Calculated properties

HSE06 hybrid DFT predicts that IrGe4 (space group #152) (-3% (0001) biaxial strain) has a mean density of states in a window of roughly ±0.4 eV centred on EF of 0.193 states/eV per atom, an E_strain of 25.65 meV per atom and a ⟨σ∥⟩ (tension positive) of -8.197 GPa.